{"formula": "RbAlF4", "sg": "Pmmn", "xc": "DFT-r2SCAN", "relative energy E_rel (reference: P4/mbm structure) [meV atom⁻¹]": -0.78}
{"formula": "cubic SrTiO3", "xc": "rigid-ion Morse (force field)", "relative energy E_rel (reference: P4/mbm structure) [meV atom⁻¹]": 0.00}
{"formula": "SrHfO3", "sg": "Cmcm", "xc": "DFT-PBEsol", "relative energy E_rel (reference: P4/mbm structure) [meV atom⁻¹]": -8.75}